Simulation summary

| compound | symmetry | functional | result |
|---|---|---|---|
| double perovskite strontium aluminum niobate | - | r²SCAN with spin–orbit coupling | Δ$_{SO}$ 0.018 eV; spin splitting of the valence band 0.00 meV; k-linear spin-splitting coefficient of the valence band 0.00 eV Å; spin-orbit split-off energy of the conduction band 0.10 eV; spin splitting of the conduction band 0.00 meV |
| cubic Cd3 O4 Zn1 | #215 | r²SCAN with spin–orbit coupling | Δ$_{SO}$ 0.045 eV; spin splitting of the valence band 0.00 meV; spin splitting of the conduction band 0.00 meV |
| rhombohedral Cl1 Cs2 F1 | #166 | r²SCAN with spin–orbit coupling | Δ$_{SO}$ 0.14 eV; spin splitting of the valence band 0.00 meV; k-linear spin-splitting coefficient of the valence band 0.00 eV Å; spin splitting of the conduction band 0.00 meV; conduction band spin splitting parameter α$_c$ 0.00 eV Å |
| cubic F6 Fr2 Ir1 Na1 | #225 | r²SCAN with spin–orbit coupling | Δ$_{SO}$ 0.75 eV; spin splitting of the valence band 0.00 meV; k-linear spin-splitting coefficient of the valence band 0.00 eV Å; spin splitting of the conduction band 0.00 meV; conduction band spin splitting parameter α$_c$ 0.00 eV Å |
| trigonal Ra2 S3 Sr1 | #164 | r²SCAN with spin–orbit coupling | Δ$_{SO}$ 0.20 eV; spin splitting of the valence band 0.00 meV; k-linear spin-splitting coefficient of the valence band 0.00 eV Å; spin splitting of the conduction band 0.00 meV; conduction band spin splitting parameter α$_c$ 0.00 eV Å |
| tetragonal Be1 Cu2 Se4 Sn1 | #82 | r²SCAN with spin–orbit coupling | Δ$_{SO}$ 0.14 eV; spin splitting of the valence band 3 meV; k-linear spin-splitting coefficient of the valence band 0.13 eV Å; spin splitting of the conduction band 0.00 meV |
| Ca3SbN | Pm-3m | r²SCAN with spin–orbit coupling | Δ$_{SO}$ 0.29 eV; spin splitting of the valence band 0.00 meV; k-linear spin-splitting coefficient of the valence band 0.00 eV Å; spin splitting of the conduction band 0.00 meV; conduction band spin splitting parameter α$_c$ 0.00 eV Å |